First-principles data

crystal & space group & theory & K$_0$ [GPa] \\
\hline
Pb2HfTiO6 & P4mm & DFT-r2SCAN & 121 \\
MgZrTe2 & P63/mmc & r2SCAN+rVV10 & 71 \\